According to GGA-PBEsol, an adsorbed Co cluster of 6 atoms on alpha-cristobalite SiO₂ (101) having 4.9 NH₂ sites per nm² (lowest-lying isomer found, unreacted with the support) (remark: the same calculation in r2SCAN+rVV10 missed its lab check; may include a change of the surface itself; the surface is metastable, as it has a lower form) has an E_b = [n E_adatom/slab − E_cluster/slab − (n − 1) E_slab]/n of 1.26 eV, a binding energy of one atom to the rest of the adsorbed cluster, relative to an isolated adatom (positive if bound) of 2.67 eV, a formation energy per atom with respect to bulk metal of 2.25 eV, an E_bind per atom, free-atom reference (positive = stable) of 3.57 eV and an E_frag (3 + 3 atoms, fragments adsorbed) of 4.30 eV.
According to r2SCAN+rVV10, a 5-atom Mn cluster on bare Si(100), with buckled dimers (p(2×2)) (lowest form found, unreacted with the surface) (remark: this method missed its lab check; an atom lies within the surface; the intact adatom is only metastable; the flat form isn't level) has an E_b = [n E_adatom/slab − E_cluster/slab − (n − 1) E_slab]/n of 0.24 eV and a binding energy of one atom to the rest of the adsorbed cluster, relative to an isolated adatom (positive if bound) of 0.54 eV.